With PBEsol, we obtain for ordered NbAs₀.₂₅P₀.₇₅ (space group No. 5) an elastic Debye temperature θD of 526.4 K.
With PBEsol, we obtain for ordered Mg₀.₈Zn₀.₂Se (space group No. 119) an elastic Debye temperature θD of 245.5 K.
With PBEsol, we obtain for ordered Sn₀.₂₅Ge₀.₁₂₅Si₀.₆₂₅ (space group No. 6) an elastic Debye temperature θD of 371.8 K.
Calculations on PbGe2Te3 (space group Cm) with PBEsol yield an elastic Debye temperature θD of 178.6 K.
Calculations on HfCuGa2 (space group P4/mmm) with PBEsol yield an elastic Debye temperature θD of 354.9 K.
With PBEsol, we obtain for TiZr₂Zn (space group No. 123) (remark: doubtful: it relaxed to a cell whose proportions differ from the given one's by over 8%) an elastic Debye temperature θD of 298.4 K.
With LDA, we obtain for HgCd₂ZnSe₄ (space group No. 8) an elastic Debye temperature θD of 188.4 K.
With PBEsol, we obtain for Li₂KP (space group No. 166) an elastic Debye temperature θD of 387.4 K.
With PBEsol, we obtain for CuMgCsSe₂ (space group No. 67) an elastic Debye temperature θD of 173.3 K.
Calculations on Te (space group No. 148) with PBEsol yield an elastic Debye temperature θD of 167.9 K. In the lab, Te (P3121) shows a Debye temperature of 152 K (calorimetric, limit T to 0 K).
With PBEsol, we obtain for Cu₂LuLaO₂Se₂ (space group No. 99) an elastic Debye temperature θD of 263.0 K.
With PBEsol, we obtain for AuAsS (space group No. 62) an elastic Debye temperature θD of 132.7 K.
With PBEsol, we obtain for Pt₂Ti₂GeSi (space group No. 160) an elastic Debye temperature θD of 348.1 K.
Calculations on Ga₅NP₄ (space group No. 44) with GFN1-xTB (tight binding) yield an elastic Debye temperature θD of 384.6 K.
Calculations on CsNaTe (space group P-6m2) with PBEsol yield an elastic Debye temperature θD of 137.0 K.
Calculations on AlGa₂InN₂As₂ (space group No. 6) with PET-MAD-S 1.6 (machine-learned potential) yield an elastic Debye temperature θD of 360.7 K.
With PBEsol, we obtain for YLiTe₂ (space group No. 164) an elastic Debye temperature θD of 235.8 K.
Calculations on Ga₆InAs₅Sb₂ (space group No. 44) with PET-OMat-S (machine-learned potential) yield an elastic Debye temperature θD of 271.1 K.
With PBEsol, we obtain for TiMo2B4 (space group Immm) an elastic Debye temperature θD of 878.1 K.
Calculations on Zn₂MgCaBa₂Se₆ (space group No. 12) with PET-OMat-S (machine-learned potential) yield an elastic Debye temperature θD of 213.2 K.
Calculations on Na2BaSrP2 (space group P-4m2) with N12 yield an elastic Debye temperature θD of 230.8 K.
With PET-OMat-S (machine-learned potential), we obtain for Al₂InSbAs₂ (space group No. 8) an elastic Debye temperature θD of 286.3 K.
With PBEsol, we obtain for ZnTeO4 (space group P2/c) an elastic Debye temperature θD of 461.6 K.
Calculations on Ga₂Ni₄AgCo (space group No. 139) with SevenNet-0 (machine-learned potential) yield an elastic Debye temperature θD of 354.2 K.
Calculations on CuPdO₂ (space group No. 166) with PBEsol yield an elastic Debye temperature θD of 376.1 K.
With r²SCAN, we obtain for PbBaTe₂ (space group No. 166) an elastic Debye temperature θD of 172.4 K.
Calculations on Al₂GaP₃ (space group No. 20) with PET-OMAD-S (machine-learned potential) yield an elastic Debye temperature θD of 466.0 K.
With PBEsol, we obtain for Ga₂Au₂P₂SbAs (space group No. 3) an elastic Debye temperature θD of 206.3 K.
Calculations on Ir₃CaB (space group No. 221) with HSE06 yield an elastic Debye temperature θD of 410.2 K.
Calculations on Cd₂SnSiBi₄ (space group No. 82) with LDA yield an elastic Debye temperature θD of 155.3 K.
With SevenNet-l3i5 (machine-learned potential), we obtain for SnAuBaGe₂ (space group No. 107) an elastic Debye temperature θD of 131.4 K.
Calculations on CaLiP (space group No. 189) with PBEsol yield an elastic Debye temperature θD of 536.7 K.